Computed values

the (001) Mo8TaTi3 surface (space group Immm) (t_film = 4.8 Å) was studied in r²SCAN, where its specific surface energy equals 3.8 J/m². The (010) surface of Mo2RuTe4 (space group P-1) (13.9 Å film) was studied in r²SCAN, where its specific surface energy equals 0.2 J/m². Within r²SCAN, the (010) PtZrGe surface (space group Pnma) (t_film = 4.0 Å) is found to have a specific surface energy of 1.8 J/m². Within LDA, the (110) full-Heusler SnNi2Zr surface (t_film = 4.4 Å) is found to have a specific surface energy of 1.9 J/m². The (100) surface of Fe6Ga2Al (space group C2/m) (5.9 Å film) was studied in HSE (remark: doubtful: it includes the strain energy of another functional's geometry), where its specific surface energy equals 1.7 J/m². The (100) surface of CoPt4Ni4 (space group I4/mmm) (4.0 Å film) was studied in GGA-PBEsol, where its specific surface energy equals 2.5 J/m². Within PET-OMAD-S (machine-learned potential), the (110) ZnAg4Pd5 surface (space group P4/mmm) (t_film = 6.0 Å) is found to have a specific surface energy of 1.4 J/m². the (10-10) SnNiCuAg surface (space group R-3m) (t_film = 3.8 Å) was studied in PET-OMat-S (machine-learned potential), where its specific surface energy equals 1.0 J/m². the (110) TaNiO4 surface (space group I41md) (t_film = 9.3 Å) was studied in GGA-PBEsol, where its specific surface energy equals 1.0 J/m². the (100) Zn9Hf2Sc surface (space group C2/m) (t_film = 4.2 Å) was studied in r²SCAN, where its specific surface energy equals 1.6 J/m². Within r²SCAN, the (110) GaPt2Ti2Sb surface (space group I-42d) (t_film = 10.7 Å) is found to have a specific surface energy of 1.8 J/m². Within GGA-PBEsol, the (110) Al5Ni2CoRu2 surface (space group P4/mmm) (t_film = 4.2 Å) is found to have a specific surface energy of 2.3 J/m². Within LDA, the (101) TcRb2Cl2Br4 surface (space group I4/mmm) (t_film = 17.5 Å) is found to have a specific surface energy of 0.2 J/m². the (100) Zn3Cu2Sc2 surface (space group C2/m) (t_film = 4.2 Å) was studied in HSE12s (remark: doubtful: it includes the strain energy of another functional's geometry), where its specific surface energy equals 1.3 J/m². Within GGA-PBEsol, the (110) surface of NbNiCuAl (space group F-43m) (4.2 Å film) is found to have a specific surface energy of 2.0 J/m². Within PET-OMat-S (machine-learned potential), the (110) Pd2ZrLa surface (space group P4/mmm) (t_film = 7.1 Å) is found to have a specific surface energy of 0.8 J/m². Within HSE, the (100) AuY2Si2 surface (space group P4/mbm) (t_film = 6.8 Å) (remark: doubtful: it includes the strain energy of another functional's geometry) is found to have a specific surface energy of 1.3 J/m². the (110) InScY2N4 surface (space group Pmm2) (t_film = 8.4 Å) was studied in vdW-DF3-opt2 (remark: doubtful: it includes the strain energy of another functional's geometry), where its specific surface energy equals 2.3 J/m². the (11-20) Ga4Pd2RhBa surface (space group R-3m) (t_film = 8.5 Å) was studied in GGA-PBEsol, where its specific surface energy equals 1.0 J/m². the (0001) alpha-hafnium surface (t_film = 10.0 Å) was studied in rSCAN (remark: doubtful: it includes the strain energy of another functional's geometry), where its specific surface energy equals 1.9 J/m². the (001) PdFeSb4 surface (space group P21/c) (t_film = 6.4 Å) was studied in r²SCAN (remark: doubtful: it includes the strain energy of another functional's geometry), where its specific surface energy equals 0.5 J/m². Within PET-OMat-S (machine-learned potential), the (101) AlFe2Ti3 surface (space group P4/mmm) (t_film = 8.3 Å) is found to have a specific surface energy of 2.2 J/m². Within GGA-PBEsol, the (110) In2Tl3I5 surface (space group C2/m) (t_film = 9.2 Å) is found to have a specific surface energy of 0.2 J/m². Within r2SCAN+SOC, the (11-20) LaCaAsSe surface (space group R3m) (t_film = 6.4 Å) (remark: doubtful: it includes the strain energy of another functional's geometry) is found to have a specific surface energy of 1.1 J/m². Within LDA, the (100) surface of Ti5Te (space group Cmmm) (4.0 Å film) (remark: doubtful: it includes the strain energy of another functional's geometry) is found to have a specific surface energy of 1.7 J/m². the (001) MgCa2S3 surface (space group Immm) (t_film = 11.6 Å) was studied in r2SCAN+D3(BJ), where its specific surface energy equals 1.2 J/m². Within MACE-MPA-0 (machine-learned potential), the (11-20) GaZn2CuY4 surface (space group R-3m) (t_film = 12.4 Å) is found to have a specific surface energy of 1.0 J/m². the (001) MnSnAgTe3 surface (space group P21/m) (t_film = 9.3 Å) was studied in HISS (remark: doubtful: it includes the strain energy of another functional's geometry), where its specific surface energy equals 0.0 J/m². the (101) Sc5Si3 surface (space group I4/mcm) (t_film = 9.5 Å) was studied in r2SCAN+rVV10, where its specific surface energy equals 1.5 J/m². Within WC, the (010) surface of In4AlP2Sb3 (space group Imm2) (4.4 Å film) (remark: doubtful: it includes the strain energy of another functional's geometry) is found to have a specific surface energy of 0.5 J/m². the (101) Pd3Sc2Y surface (space group P4/mmm) (t_film = 9.4 Å) was studied in SevenNet-0 (machine-learned potential), where its specific surface energy equals 1.1 J/m². the (110) beta-CrRbCl3 surface (t_film = 12.0 Å) was studied in HSE (remark: not the ground state), where its specific surface energy equals 0.1 J/m².